Simulation summary

The reaction O-SiH3* + tBuOH → O-SiH2(OtBu)* + H2 (co-reactant's ligand exchange; following O-H* + SiH3(NiPr2) → O-SiH3* + HNiPr2; the grafted Si is bonded to one O of the surface) on hydroxylated α-cristobalite SiO2(101) (single silanols, 4.9 OH/nm²) (1.63 nm² cell) was studied in r²SCAN+rVV10, where its saddle-point distance R(Si···O) of the bond formed in the reaction equals 1.77 Å, its saddle-point distance R(H···O) of the bond formed in the reaction equals 1.41 Å, its H–H separation in the transition state (bond formed in the reaction) equals 1.06 Å, its interatomic O-H distance at the TS for the shorter of two bonds that break equals 1.06 Å, its interatomic O-H distance at the TS for the longer of two bonds that break equals 1.16 Å and its saddle-point distance R(Si···H) of the bond broken in the reaction equals 1.82 Å.